Simulation summary

* balanced reaction 2 RuCl4 + 14 SiH2I2 → Ru2Si3 + 7 SiI4 + 4 SiCl2 + 14 H2 (solid Ru2Si3, all other species gaseous): RPBE//rev-vdW-DF2 (remark: this method missed its lab check, putting depositions too far uphill) electronic energy of reaction -5.85 eV, Gibbs free energy change at 200 °C for gaseous reactants and products each at 1 bar -10.17 eV, Gibbs free energy change at 300 °C for gaseous reactants and products each at 1 bar -10.95 eV, Gibbs free energy change at 400 °C for gaseous reactants and products each at 1 bar -11.76 eV